{"formula": "Zr5In7Al5Sn3", "sg": "No. 22", "xc": "DFT (LDA)", "V/N [Å³ per atom]": 19.7}
{"formula": "SrZnOS", "sg": "No. 186", "xc": "r2SCAN+rVV10", "formation energy [eV/atom]": -2.08}